Simulation summary

a shorted capacitor of polar (Pca21) Hf0.5Zr0.5O2 (111) between Ru(0001) electrodes, 6 cation planes thick, ordered alloy, hcp Ru strained to fit the film, abrupt single-domain model, polarization counted from cubic fluorite, polarized from bottom to top, with one added O atom just under cation plane 2 from the bottom (by its place in the cubic fluorite), one per 45 Å², neutral cell by PBEsol with a finer k-mesh on r2SCAN+rVV10 geometries (remark: not checked against measurements; the defect is spread over several sites) -> formation energy of the added O (relative to O2 at 0 K, uncorrected) -1.80 eV